{"compound": "Ta2Ga5", "space_group": "P4/mbm, tetragonal", "method": "r²SCAN", "σ_abs/V for a small spherical nanoparticle in water at λ = 400–700 nm [μm²/μm³]": 12, "σ_abs/V for a small spherical nanoparticle in water at λ = 700–1350 nm [μm²/μm³]": 4.0}
{"compound": "CaCuAu4Zn2", "space_group": "R-3m, rhombohedral", "method": "r²SCAN", "σ_abs/V for a small spherical nanoparticle in water at λ = 400–700 nm [μm²/μm³]": 24, "σ_abs/V for a small spherical nanoparticle in water at λ = 700–1350 nm [μm²/μm³]": 2.7}
{"compound": "La2Cu3AlGe4", "space_group": "P-4m2, tetragonal", "method": "r²SCAN", "σ_abs/V for a small spherical nanoparticle in water at λ = 400–700 nm [μm²/μm³]": 12, "σ_abs/V for a small spherical nanoparticle in water at λ = 700–1350 nm [μm²/μm³]": 5.1}
{"compound": "La2MgCu3Zn4", "space_group": "P-4m2, tetragonal", "method": "r²SCAN", "σ_abs/V for a small spherical nanoparticle in water at λ = 400–700 nm [μm²/μm³]": 25, "σ_abs/V for a small spherical nanoparticle in water at λ = 700–1350 nm [μm²/μm³]": 4.4}
{"compound": "La2Ag3In4Al", "space_group": "P-4m2, tetragonal", "method": "r²SCAN", "σ_abs/V for a small spherical nanoparticle in water at λ = 400–700 nm [μm²/μm³]": 17, "σ_abs/V for a small spherical nanoparticle in water at λ = 700–1350 nm [μm²/μm³]": 6.3}
{"compound": "BiP2O6", "space_group": "Cmcm, orthorhombic", "method": "r²SCAN", "σ_abs/V for a small spherical nanoparticle in water at λ = 400–700 nm [μm²/μm³]": 0.39, "σ_abs/V for a small spherical nanoparticle in water at λ = 700–1350 nm [μm²/μm³]": 11}
{"compound": "Ti2Pt2Cu2ZnAl", "space_group": "P-4m2, tetragonal", "method": "r²SCAN", "σ_abs/V for a small spherical nanoparticle in water at λ = 400–700 nm [μm²/μm³]": 15, "σ_abs/V for a small spherical nanoparticle in water at λ = 700–1350 nm [μm²/μm³]": 3.7}
{"compound": "CaMg2In3", "space_group": "P63/mmc, hexagonal", "method": "r²SCAN", "σ_abs/V for a small spherical nanoparticle in water at λ = 400–700 nm [μm²/μm³]": 10, "σ_abs/V for a small spherical nanoparticle in water at λ = 700–1350 nm [μm²/μm³]": 2.4}
{"compound": "kagome CsTi3Bi5", "method": "r2SCAN+rVV10", "σ_abs/V for a small spherical nanoparticle in water at λ = 400–700 nm [μm²/μm³]": 15, "σ_abs/V for a small spherical nanoparticle in water at λ = 700–1350 nm [μm²/μm³]": 7.3}
{"compound": "Mg3TaRh4", "space_group": "R-3m, rhombohedral", "method": "r²SCAN", "σ_abs/V for a small spherical nanoparticle in water at λ = 400–700 nm [μm²/μm³]": 15, "σ_abs/V for a small spherical nanoparticle in water at λ = 700–1350 nm [μm²/μm³]": 5.6}
{"compound": "Ho5Ir3", "space_group": "P63/mcm, hexagonal", "method": "r²SCAN", "σ_abs/V for a small spherical nanoparticle in water at λ = 400–700 nm [μm²/μm³]": 14, "σ_abs/V for a small spherical nanoparticle in water at λ = 700–1350 nm [μm²/μm³]": 4.2}
{"compound": "ordered Hf0.25Zr0.75Bi", "space_group": "Pmmn, orthorhombic", "method": "r2SCAN+rVV10", "σ_abs/V for a small spherical nanoparticle in water at λ = 400–700 nm [μm²/μm³]": 13, "σ_abs/V for a small spherical nanoparticle in water at λ = 700–1350 nm [μm²/μm³]": 5.5}
{"compound": "La2Pt4SbAs3", "space_group": "P-4m2, tetragonal", "method": "r²SCAN", "σ_abs/V for a small spherical nanoparticle in water at λ = 400–700 nm [μm²/μm³]": 16, "σ_abs/V for a small spherical nanoparticle in water at λ = 700–1350 nm [μm²/μm³]": 7.5}
{"compound": "Lu2Au2In", "space_group": "P4/mbm", "method": "r²SCAN", "σ_abs/V for a small spherical nanoparticle in water at λ = 400–700 nm [μm²/μm³]": 21, "σ_abs/V for a small spherical nanoparticle in water at λ = 700–1350 nm [μm²/μm³]": 4.0}
{"compound": "Y3PdPtAgIn3", "space_group": "P-6, hexagonal", "method": "r²SCAN", "σ_abs/V for a small spherical nanoparticle in water at λ = 400–700 nm [μm²/μm³]": 16, "σ_abs/V for a small spherical nanoparticle in water at λ = 700–1350 nm [μm²/μm³]": 4.4}
{"compound": "PuBr2", "space_group": "P-3m1, trigonal", "method": "r2SCAN+rVV10", "σ_abs/V for a small spherical nanoparticle in water at λ = 400–700 nm [μm²/μm³]": 11, "σ_abs/V for a small spherical nanoparticle in water at λ = 700–1350 nm [μm²/μm³]": 16}
{"compound": "CaAgZn3", "space_group": "I4mm, tetragonal", "method": "r²SCAN", "σ_abs/V for a small spherical nanoparticle in water at λ = 400–700 nm [μm²/μm³]": 22, "σ_abs/V for a small spherical nanoparticle in water at λ = 700–1350 nm [μm²/μm³]": 2.3}
{"compound": "Ca2LaZn2", "space_group": "P4/mbm, tetragonal", "method": "r²SCAN", "σ_abs/V for a small spherical nanoparticle in water at λ = 400–700 nm [μm²/μm³]": 28, "σ_abs/V for a small spherical nanoparticle in water at λ = 700–1350 nm [μm²/μm³]": 6.3}
{"compound": "Mg8Rh4B", "space_group": "Fd-3m", "method": "r²SCAN", "σ_abs/V for a small spherical nanoparticle in water at λ = 400–700 nm [μm²/μm³]": 20, "σ_abs/V for a small spherical nanoparticle in water at λ = 700–1350 nm [μm²/μm³]": 6.2}
{"compound": "RhZn2", "space_group": "Pnma, orthorhombic", "method": "r²SCAN", "σ_abs/V for a small spherical nanoparticle in water at λ = 400–700 nm [μm²/μm³]": 19, "σ_abs/V for a small spherical nanoparticle in water at λ = 700–1350 nm [μm²/μm³]": 5.6}
{"compound": "BaMoFeP2", "space_group": "I-4m2, tetragonal", "method": "r²SCAN", "σ_abs/V for a small spherical nanoparticle in water at λ = 400–700 nm [μm²/μm³]": 15, "σ_abs/V for a small spherical nanoparticle in water at λ = 700–1350 nm [μm²/μm³]": 6.9}
{"compound": "HfNi4Al", "space_group": "F-43m, cubic", "method": "r²SCAN", "σ_abs/V for a small spherical nanoparticle in water at λ = 400–700 nm [μm²/μm³]": 14, "σ_abs/V for a small spherical nanoparticle in water at λ = 700–1350 nm [μm²/μm³]": 4.9}
{"compound": "Zr6ZnO", "space_group": "P-1, triclinic", "method": "r²SCAN", "σ_abs/V for a small spherical nanoparticle in water at λ = 400–700 nm [μm²/μm³]": 13, "σ_abs/V for a small spherical nanoparticle in water at λ = 700–1350 nm [μm²/μm³]": 4.4}
{"compound": "Mg2Zr", "space_group": "Cmcm", "method": "r²SCAN", "σ_abs/V for a small spherical nanoparticle in water at λ = 400–700 nm [μm²/μm³]": 14, "σ_abs/V for a small spherical nanoparticle in water at λ = 700–1350 nm [μm²/μm³]": 4.0}
{"compound": "BaAl2Sb2", "space_group": "R-3m, rhombohedral", "method": "r2SCAN+rVV10", "σ_abs/V for a small spherical nanoparticle in water at λ = 400–700 nm [μm²/μm³]": 7.4, "σ_abs/V for a small spherical nanoparticle in water at λ = 700–1350 nm [μm²/μm³]": 1.2}
{"compound": "Ac4Ir2Se", "space_group": "R-3m, rhombohedral", "method": "r2SCAN+rVV10", "σ_abs/V for a small spherical nanoparticle in water at λ = 400–700 nm [μm²/μm³]": 17, "σ_abs/V for a small spherical nanoparticle in water at λ = 700–1350 nm [μm²/μm³]": 6.3}
{"compound": "Mg2CuIn", "space_group": "I4/mmm, tetragonal", "method": "r²SCAN", "σ_abs/V for a small spherical nanoparticle in water at λ = 400–700 nm [μm²/μm³]": 11, "σ_abs/V for a small spherical nanoparticle in water at λ = 700–1350 nm [μm²/μm³]": 2.0}
{"compound": "Ti4Fe", "space_group": "I4/mmm, tetragonal", "method": "r²SCAN", "σ_abs/V for a small spherical nanoparticle in water at λ = 400–700 nm [μm²/μm³]": 11, "σ_abs/V for a small spherical nanoparticle in water at λ = 700–1350 nm [μm²/μm³]": 5.4}
{"compound": "ScHfPd3", "space_group": "C2/m, monoclinic", "method": "r²SCAN", "σ_abs/V for a small spherical nanoparticle in water at λ = 400–700 nm [μm²/μm³]": 13, "σ_abs/V for a small spherical nanoparticle in water at λ = 700–1350 nm [μm²/μm³]": 6.6}
{"compound": "CeNi4Si", "space_group": "Cmmm", "method": "r²SCAN", "σ_abs/V for a small spherical nanoparticle in water at λ = 400–700 nm [μm²/μm³]": 17, "σ_abs/V for a small spherical nanoparticle in water at λ = 700–1350 nm [μm²/μm³]": 3.6}
{"compound": "SiBiP", "space_group": "Pc", "method": "r2SCAN+rVV10", "σ_abs/V for a small spherical nanoparticle in water at λ = 400–700 nm [μm²/μm³]": 10, "σ_abs/V for a small spherical nanoparticle in water at λ = 700–1350 nm [μm²/μm³]": 11}
{"compound": "LaIn2Sb2", "space_group": "Cmcm, orthorhombic", "method": "r2SCAN+rVV10", "σ_abs/V for a small spherical nanoparticle in water at λ = 400–700 nm [μm²/μm³]": 12, "σ_abs/V for a small spherical nanoparticle in water at λ = 700–1350 nm [μm²/μm³]": 3.7}